Crystal  Theory  Remark  Result
film of orthorhombic Cu2GeTe3(101) on orthorhombic Cu2SnTe3(101)  r2SCAN+rVV10  -  work of separation 0.764 J/m²; shortest distance across 2.33 Å; contact potential 0.269 eV
P42/mmc PtS(112) on Pnma Sr2Si(001)  r2SCAN+rVV10  -  work of separation 2.40 J/m²; shortest distance across 2.27 Å; interface dipole 2.76 eV
film of rhombohedral B6As(10-11) on tetragonal CdZnTe2(100) [zincblende (110)], fit 2  r2SCAN+rVV10  -  work of separation 1.27 J/m²; shortest distance across 2.03 Å; interface dipole 1.18 eV
film of cubic LaZn(111) on zircon-type ThSiO4(110)  r2SCAN+rVV10  this method failed a lab check: work of separation  work of separation 1.39 J/m²
film of cubic HfW2(110) on cubic TiN(100)  r2SCAN+rVV10  -  work of separation 3.14 J/m²; shortest distance across 2.09 Å; contact potential 1.40 eV
film of cubic V3Ge(100) on hexagonal Nd2O3(0001), fit 2  r2SCAN+rVV10  this method failed a lab check: work of separation  work of separation 2.01 J/m²
film of tetragonal CaHI(001) on kesterite-type Cu2ZnSnS4(001)  r2SCAN+rVV10  -  work of separation 0.340 J/m²; shortest distance across 3.18 Å; interface dipole -0.612 eV
film of fcc Cu(100) on pyroxene-type BiGaO3(001), fit 3  r2SCAN+rVV10  this method failed a lab check: work of separation  work of separation 1.07 J/m²
film of tetragonal Sn(110) on rhombohedral HgIn(01-12)  r2SCAN+rVV10  -  work of separation 0.968 J/m²; shortest distance across 2.90 Å; contact potential 0.439 eV
P-4m2 Si3Ge(110) [diamond structure (100)] on P4mm BaTiO3(100)  r2SCAN+rVV10  -  work of separation 1.73 J/m²; shortest distance across 1.65 Å; interface dipole 0.305 eV
film of face-centered cubic Ag(100) on cubic NbC(100)  r2SCAN+rVV10  -  work of separation 1.54 J/m²; shortest distance across 2.38 Å; contact potential 0.591 eV
film of wurtzite-stannite Cu2ZnSiS4(110) on cubic SnTe(100)  r2SCAN+rVV10  -  work of separation 0.321 J/m²; shortest distance across 2.66 Å; interface dipole 0.684 eV
film of body-centered cubic Mo(100) on ferroelectric orthorhombic HfO2(100)  r2SCAN+rVV10  this method failed a lab check: work of separation  work of separation 2.32 J/m²
Pnma Sb2S3(101) on Pm-3m K3AuO(110)  r2SCAN+rVV10  -  work of separation 0.330 J/m²; shortest distance across 3.13 Å; interface dipole 2.75 eV
film of tetragonal V3B2(100) on hexagonal ScTe(10-11)  r2SCAN+rVV10  -  work of separation 2.90 J/m²; shortest distance across 2.35 Å; contact potential 0.0921 eV
film of orthorhombic Na2S5(110) on tetragonal AlGaAs2(100) [zincblende (110)], fit 2  r2SCAN+rVV10  -  work of separation 0.606 J/m²; shortest distance across 2.20 Å; interface dipole -1.45 eV
Pnma GdGaO3(100) on Ia-3 Lu2O3(110)  r2SCAN+rVV10  -  work of separation 1.90 J/m²; shortest distance across 2.18 Å; interface dipole 0.103 eV
Fm-3m NdN(100) on Fm-3m Ar(100), fit 2  r2SCAN+rVV10  -  work of separation 0.142 J/m²; shortest distance across 3.39 Å; interface dipole 0.633 eV
film of cubic NaF(100) on cubic Th3P4(100)  r2SCAN+rVV10  -  work of separation 0.640 J/m²; shortest distance across 2.47 Å; interface dipole -1.33 eV
film of cubic CsBr(110) on cubic perovskite SrMnO3(110)  r2SCAN+rVV10  -  work of separation 0.138 J/m²; shortest distance across 2.91 Å; interface dipole -1.41 eV
film of tetragonal Nb4O5(100) on face-centered cubic Au(111), fit 2  r2SCAN+rVV10  -  work of separation 2.82 J/m²; shortest distance across 2.65 Å; contact potential -1.19 eV
R-3 ZnPtF6(12-32) on P63/mmc BN(0001)  r2SCAN+rVV10  -  work of separation 0.188 J/m²; shortest distance across 2.57 Å; interface dipole 0.925 eV
film of trigonal Si3N4(10-10) on tetragonal SrWO4(001)  r2SCAN+rVV10  -  work of separation 1.36 J/m²; shortest distance across 1.66 Å; interface dipole 1.20 eV
P4/mmm TiAl(001) on F-43m GaN(100)  r2SCAN+rVV10  this method failed a lab check: work of separation  work of separation 6.62 J/m²
film of orthorhombic Bi2S3(100) on orthorhombic Bi2GeO5(110)  r2SCAN+rVV10  -  work of separation 0.452 J/m²; shortest distance across 2.28 Å; interface dipole 1.16 eV
film of cubic PbSe(110) on cubic BaZrO3(110), fit 2  r2SCAN+rVV10  -  work of separation 1.09 J/m²; shortest distance across 2.27 Å; interface dipole 0.236 eV
film of columbite-type MgNb2O6(110) on orthorhombic SrSi6N8(010)  r2SCAN+rVV10  -  work of separation 1.51 J/m²; shortest distance across 1.66 Å; interface dipole -0.316 eV
film of monoclinic YNbO4(22-1) on trigonal CaMg2As2(0001), fit 2  r2SCAN+rVV10  -  work of separation 0.933 J/m²; shortest distance across 1.90 Å; interface dipole 0.410 eV
film of B1 MgO(100) on cubic LuNiSb(100), fit 3  r2SCAN+rVV10  -  work of separation 0.813 J/m²; shortest distance across 2.01 Å; interface dipole -1.75 eV
film of ε-Ni3N(0001) on tetragonal WSi2(110)  r2SCAN+rVV10  -  work of separation 4.92 J/m²; shortest distance across 2.40 Å; contact potential 1.03 eV
Cmce Ta3I7(001) on I41/a HfGeO4(001)  r2SCAN+rVV10  -  work of separation 0.189 J/m²; shortest distance across 3.16 Å; interface dipole -0.517 eV
film of monoclinic MgWO4(110) on rhombohedral BaTiF6(01-12)  r2SCAN+rVV10  -  work of separation 1.24 J/m²; shortest distance across 2.03 Å; interface dipole 2.15 eV